DFT results

Task: estimate the r2SCAN+rVV10 result for Na3Ce2YSe6 in #12.
Answer: principal EFG component Vzz at the Y site 0.70 ×10²¹ V/m² and Y quadrupolar asymmetry parameter ηQ 0.42

Task: estimate the r2SCAN result for Zr3Mn2In in #123.
Answer: average Bader volume per Zr atom 18.1 Å3, average Bader volume per Mn atom 20.2 Å3 and average Bader volume per In atom 25.9 Å3